Computed values

Crystal & Space group & System & Functional & Bond length d of the most stretched Hf–Hf pair at a shear strain of 0% [angstrom] & Bond length d of the most stretched Hf–Hf pair at a shear strain of 1.4% [angstrom] & Bond length d of the most stretched Hf–Hf pair at a shear strain of 3.5% [angstrom] & Bond length d of the most stretched Hf–Hf pair at a shear strain of 7% [angstrom] & Bond length d of the most stretched Hf–Hf pair at a shear strain of 10.5% [angstrom] & Bond length d of the most stretched Hf–Hf pair at a shear strain of 14% [angstrom] \\
\hline
Hf & P6_3/mmc, #194 & in shear on (0001) along [2-1-10], other stresses relaxed & r²SCAN & 3.121 & 3.140 & 3.169 & 3.222 & 3.279 & 3.342 \\